Computed values

When the reaction Si-C + CH3OH → Si-OCH3 + H-C of one molecule with one Si-C bond in OSG (SiCOH) with a Si-CH2-Si to Si-O-Si ratio of 1:3 (Si32C16O48H32 cell) (at one 1.84 Å bond picked for a low product, with the attacked Si bonded to 3 O and 1 C, and the leaving C to 2 H and 2 Si at angles of 106°, 111° and 117° to the bond, at the transition state) is calculated with r2SCAN+rVV10 (remark: the glass is a bond-switching model), the imaginary frequency (rest of the glass fixed) is 979 cm⁻¹, the distance between the attacked Si and the leaving C is 2.25 angstrom, the internuclear distance r between the attacked silicon and the oxygen of the attacking molecule is 1.79 angstrom, the r(O_mol···H_transferred) is 1.18 angstrom and the leaving C–transferred H separation is 1.36 angstrom.
We ran r2SCAN+rVV10 on the reaction Si-O + CH3OH → Si-OCH3 + H-O of one molecule with one Si-O bond in porous carbon-doped oxide (SiCOH) with a methyl-to-silicon ratio of 2:3 (Si27C18O45H54 supercell) (in the transition-state structure for one 1.61 Å bond of the attacked SiO4 unit, selected for a low-energy TS, the leaving O bridging 2 Si at an angle of 148°) (remark: the glass is a bond-switching model) and found that its imaginary frequency (rest of the glass fixed) is 722 cm⁻¹, its distance between the attacked Si and the leaving O is 1.98 angstrom, its internuclear distance r between the attacked silicon and the oxygen of the attacking molecule is 1.78 angstrom, its r(O_mol···H_transferred) is 1.14 angstrom and its leaving O–transferred H separation is 1.29 angstrom.
We ran r2SCAN+rVV10 on the reaction Si-Si + NH3 → Si-NH2 + H-Si of one molecule with one Si-Si bond in Si-rich a-SiN:H with 13 at.% H (Si52N56H16 model) (at one 2.37 Å bond picked as typical, with the attacked Si bonded to 2 N and 2 Si, and the leaving Si to 1 H, 2 N and 1 Si at angles of 100°, 114° and 119° to the bond, at the transition state) (remark: the glass is a bond-switching model; other bonds change too; the highest of 2 saddles; a higher saddle may lie on the way) and found that its imaginary frequency (rest of the glass fixed) is 1185 cm⁻¹, its separation between the attacked Si and the departing Si is 3.86 angstrom, its internuclear distance r between the attacked silicon and the nitrogen of the attacking molecule is 1.81 angstrom, its r(N_mol···H_transferred) is 2.67 angstrom and its leaving Si–transferred H separation is 1.70 angstrom.
We ran r2SCAN+rVV10 on the reaction As-Se + NH3 → As-NH2 + H-Se of one molecule with one As-Se bond in As2Se3 in non-crystalline form (at one 2.43 Å bond picked for a low transition state and for a low product, with the attacked As bonded to 3 Se, and the leaving Se to 2 As at an angle of 91° to the bond, at the transition state) (remark: a learned potential made the glass) and found that its imaginary frequency (rest of the glass fixed) is 463 cm⁻¹, its distance between the attacked As and the leaving Se is 3.22 angstrom, its internuclear distance r between the attacked arsenic and the nitrogen of the attacking molecule is 1.92 angstrom, its r(N_mol···H_transferred) is 1.55 angstrom and its leaving Se–transferred H separation is 1.61 angstrom.
We ran r2SCAN+rVV10 on the reaction Hf-O + H2S → Hf-SH + H-O of one molecule with one Hf-O bond in HfSiO4 in non-crystalline form (representative Hf–O bond of 2.07 Å, attacked Hf 6-coordinated by O, leaving O bonded to 1 Si and 2 Hf at 100° and 141° to the bond, transition state) (remark: a learned potential made the glass; the attacked bond doesn't fully break) and found that its imaginary frequency (rest of the glass fixed) is 917 cm⁻¹, its distance between the attacked Hf and the leaving O is 2.17 angstrom, its internuclear distance r between the attacked hafnium and the sulfur of the attacking molecule is 2.67 angstrom, its r(S_mol···H_transferred) is 1.66 angstrom and its leaving O–transferred H separation is 1.23 angstrom.
When the reaction Si-Si + HCl → Si-Cl + H-Si of one molecule with one Si-Si bond in amorphous SiOₓ with x = 1.75 (modelled as Si40O70) (at one 2.35 Å bond picked for a low transition state, with the attacked Si bonded to 3 O and 1 Si, and the leaving Si to 3 O and 1 Si at angles of 105°, 112° and 116° to the bond, at the transition state) is calculated with r2SCAN+rVV10 (remark: the glass is a bond-switching model; other bonds change too), the imaginary frequency (rest of the glass fixed) is 713 cm⁻¹, the separation between the attacked Si and the departing Si is 2.64 angstrom, the internuclear distance r between the attacked silicon and the chlorine of the attacking molecule is 2.82 angstrom, the r(Cl_mol···H_transferred) is 1.81 angstrom and the leaving Si–transferred H separation is 1.76 angstrom.